DFT results

r²SCAN+rVV10 predicts that a free-standing (0001) film of 12 cation layers cut from layered hexagonal (P63/mmc) AlN (indexed on a 3.3 × 3.3 × 4.1 Å cell, bare) (remark: not checked against measurements) has an in-plane surface stress τ in the direction of the 3.29 Å cell vector (positive in tension) of 4.47 N/m, a tension-positive surface stress at right angles to the cell's 3.29 Å side of 4.47 N/m and a magnitude of the shear component of the surface stress along the 3.29 Å axis of 0.00 N/m.